DFT results

InGaZnO4 in No. 10, Ir_{Ga} defect, cation-ordered structure, total magnetic moment 1 μB for q = +1 and 2 μB for q = 0 / HSE06 (remark: such barriers missed their lab check, and real ones can be far lower) / classical thermal barrier for electron capture from the 1D configuration-coordinate model, starting charge state +1: 0.02 eV / Marcus electron-capture barrier, q = +1: 0.02 eV / classical hole capture barrier at charge 0 from the configuration coordinate diagram: 0.29 eV / ΔEb for h⁺ capture (Marcus), initial charge state 0: 0.24 eV
clean (0001) surface of ruthenium, reaction [C2H5O]* + Ru(EtCp)2 → EtCp* + [C2H5O]Ru(EtCp) (Ru(EtCp)2 = bis(ethylcyclopentadienyl)ruthenium) at a full inhibitor layer of ethanol (bound by EtOH → C2H5O* + ½ H2; 5.7 per nm²), 1.57 nm² supercell / rev-vdW-DF2//r2SCAN+rVV10 (remark: not checked against measurements; the separated products may be too high) / ΔE_rxn (separated reactants → separated products): 2.59 eV
octafluorocyclobutane adsorbed on α-cristobalite SiO2(101) with 4.9 Si-CH3 per nm², coverage 0.61 × 10¹⁴ cm⁻², molecular state / r2SCAN+rVV10 / adsorption-induced deformation energy of the surface: 0.01 eV / ΔE_def of the adsorbate: 0.00 eV / E_int between the deformed adsorbate and surface: -0.34 eV / nonlocal dispersion contribution to the adsorption energy: -0.26 eV
Si-I, B_{Si}–Se_{Si} complex, charge +1, C3v symmetry, local vibrational mode: the only one, 2-fold degenerate / r2SCAN / proportion of the vibrational mode's kinetic energy localised on the boron of the defect: 0.79 / kinetic energy fraction of the mode localised on the largest contributor of the 3 Si neighbours at 2.07 Å from the defect B: 0.07 / mode KE fraction on one Si at 2.07 Å from defect B (2nd highest of 3 values): 0.07 / squared amplitude of the normalised mass-weighted eigenvector on a Si atom 2.07 Å from the defect B, 3rd largest of 3 such values: 0.07
Al(Me-amd)(C2H5)2 surface species on Al/Ni-terminated NiAl(110), Me-amd: N,N'-dimethylacetamidinate / r2SCAN+rVV10//rev-vdW-DF2 (remark: the same calculation in rev-vdW-DF2 missed its lab check on binding energies) / ΔG of adsorption at 200 °C and a pressure of 10 Pa, harmonic adsorbate model: 0.11 eV / ΔG of adsorption at 300 °C and a pressure of 10 Pa, harmonic adsorbate model: 0.46 eV / ΔG of adsorption at 400 °C and a pressure of 10 Pa, harmonic adsorbate model: 0.81 eV
pristine TiN(100), reaction Ru(dmbd)(CO)3 → Ru(CO)3* + dmbd* (Ru(dmbd)(CO)3 = tricarbonyl(2,3-dimethylbutadiene)ruthenium) at a full inhibitor layer of butanal (bound by butanal → C4H7O* + ½ H2; 5.6 per nm²), 1.78 nm² supercell, gas pressure 10 Pa / transition-state theory on r2SCAN+rVV10 (remark: not checked against measurements; from a constrained structure, not a true saddle; the inhibitors move aside, over an unknown barrier; with estimated vibrations) / log10 of the prefactor of the reaction from the adsorbed state in s⁻¹ at 250 °C: 11.1 / decadic logarithm of the rate coefficient in s⁻¹ for reaction out of the adsorbed state at 250 °C: -41.4
monoclinic HfO2 in No. 14, Ru_{i} defect, total spin moment of 2 μB in the +2 charge state and 1 μB in the +1 charge state / HSE06 (remark: the spin is unsure; such values missed their lab check) / spectral width of the emission at T = 0 K (e⁻ capture, initial q = +2): 0.51 eV
Cu monomer on a monolayer of Au strained pseudomorphically to W(110) / transition-state theory on r2SCAN+rVV10 (remark: not checked against measurements; the added element's arrangement is assumed; the prefactor is assumed, and may be tenfold off) / kex per path, adatom ↔ surface atom (T = 25 °C): 21 s⁻¹ / kex per path, adatom ↔ surface atom (T = 100 °C): 3400 s⁻¹ / kex per path, adatom ↔ surface atom (T = 250 °C): 1.1e+06 s⁻¹ / kex per path, adatom ↔ surface atom (T = 400 °C): 2.9e+07 s⁻¹
C2H2 adsorbed on Mo(321) / rev-vdW-DF2 (remark: this method missed its lab check on binding energies) / ΔG of adsorption at 200 °C and a pressure of 10 Pa, harmonic adsorbate model: -2.60 eV / ΔG of adsorption at 300 °C and a pressure of 10 Pa, harmonic adsorbate model: -2.34 eV / ΔG of adsorption at 400 °C and a pressure of 10 Pa, harmonic adsorbate model: -2.09 eV